Simulation summary

Within HSE06 hybrid DFT, monoclinic ordered Ge0.375Si0.625 [P2/m] is found to have a computed largest spacing between adjacent energy levels near the Fermi level of 0.991 eV and a computed HOMO-LUMO energy gap ΔE_HL of 0.991 eV.

A zinc atom occupying a cobalt lattice site (ZnCo) in rhombohedral Ca3 Co1 O6 Sc1 [R-3c] (site fraction 1/4) was studied in PBE0 (remark: doubtful), where its computed largest spacing between adjacent energy levels near the Fermi level equals 2.459 eV.

An antimony atom occupying a silicon lattice site (SbSi) in orthorhombic Cu1 Ga1 O4 Si1 [I2_12_12_1] (site fraction 1/4) was studied in r2SCAN+D3(BJ), where its computed largest spacing between adjacent energy levels near the Fermi level equals 1.005 eV and its computed HOMO-LUMO energy gap ΔE_HL equals 0.147 eV.

A neutral vacancy on the indium sublattice (VIn) (site 1 of 2) in monoclinic Al1 Ga1 In1 P3 [Pm] (24 atoms/cell) was studied in HSE06 hybrid DFT, where its computed largest spacing between adjacent energy levels near the Fermi level equals 1.723 eV and its computed HOMO-LUMO energy gap ΔE_HL equals 0.000 eV.